compound	case	method	remark	Zr-91 spin-dipolar hyperfine constant A_dip (A∥ = A_iso + 2A_dip) [MHz]
monoclinic zirconium oxide	(Si(Zr) + Si(Zr)) complex, charge +1, spin 1/2, about C1 symmetry, nucleus: Zr with 7 O at 2.04 to 2.37 Å, 2.16 Å from the atom with the most spin	PBEsol on HSE06 geometries	the isotropic part lacks core polarization	-0.31